Simulation summary

With DFT (LDA), we obtain for the (11-20) surface of Cr1 Mo2 N4 Ru1 [P3m1] (4.2-Å-thick slab) a density of states within about 0.2 eV of the Fermi level of 0.631 states/eV per atom.

With DFT (r2SCAN), we obtain for a nanosheet of Al3 Ga1 N3 Sb1 [P3m1] (1L) (remark: doubtful) a density of states within about 0.2 eV of the Fermi level of 0.201 states/eV per atom.

Calculations on Pd3 Te2 [Cmcm] with BEEF-vdW yield a density of states within about 0.2 eV of the Fermi level of 0.606 states/eV per atom.

With hybrid DFT (HSE06), we obtain for the (10-10) surface of Cu1 Te2 Zr6 [P-62m] (13.1-Å-thick slab) a density of states within about 0.2 eV of the Fermi level of 0.873 states/eV per atom.

Calculations on the (110) surface of Pt3 Rh1 V2 [Pmm2] (8.7-Å-thick slab) with SG4 yield a density of states within about 0.2 eV of the Fermi level of 1.102 states/eV per atom.

Calculations on the (100) surface of TiNb3Ga2 [Cmmm] (10.7 Å film) with DFT (r2SCAN) yield a density of states within about 0.2 eV of the Fermi level of 0.810 states/eV per atom.

Calculations on the (110) surface of OsAl [Pm-3m] (10.6 Å film) with r²SCAN+rVV10 yield a density of states within about 0.2 eV of the Fermi level of 0.857 states/eV per atom.

With BEEF-vdW, we obtain for the (11-20) surface of Al4 Pt1 Ru1 [R-3m] (4.1-Å-thick slab) a density of states within about 0.2 eV of the Fermi level of 0.647 states/eV per atom.

Calculations on the (110) surface of Ga2 Pd1 Ru1 [P4/mmm] (6.5-Å-thick slab) with r²SCAN+SOC yield a density of states within about 0.2 eV of the Fermi level of 0.474 states/eV per atom.

With DFT-PBEsol, we obtain for In5 S1 Se2 Te2 [R3m] a density of states within about 0.2 eV of the Fermi level of 0.422 states/eV per atom, a shear modulus (Hill average) of 17.04 GPa, a Young's modulus (Hill average) of 45.81 GPa, an elastic constant C11 of 77.54 GPa, an elastic constant C12 of 39.22 GPa and an elastic constant C13 of 38.23 GPa.

Calculations on As1 Sc4 Se4 [I4/m] with BEEF-vdW yield a density of states within about 0.2 eV of the Fermi level of 0.341 states/eV per atom.

Calculations on Y2ZrN3 [P-3m1] with DFT-PBEsol yield a density of states within about 0.2 eV of the Fermi level of 0.189 states/eV per atom, a shear modulus (Hill average) of 147.4 GPa, a Young's modulus (Hill average) of 356.2 GPa, an elastic constant C11 of 392.2 GPa, an elastic constant C12 of 103.3 GPa and an elastic constant C13 of 111.6 GPa.

With LDA+SOC, we obtain for the (0001) surface of Ge1 Ir1 Zn2 [P63/mmc] (16.4-Å-thick slab) a density of states within about 0.2 eV of the Fermi level of 0.209 states/eV per atom.

Calculations on the (100) surface of La1 Pd4 Sn2 [P42/mnm] (12.0-Å-thick slab) with DFT-PBEsol yield a density of states within about 0.2 eV of the Fermi level of 0.531 states/eV per atom.

Calculations on Ca2 In1 Pd1 [P4/mmm] with WC yield a density of states within about 0.2 eV of the Fermi level of 0.488 states/eV per atom and a mean Fermi velocity of 6.543 10⁵ m/s.

With DFT-PBEsol, we obtain for the (11-20) surface of Au2 Ga2 Sn1 Sr1 [P-3m1] (4.5-Å-thick slab) a density of states within about 0.2 eV of the Fermi level of 0.778 states/eV per atom.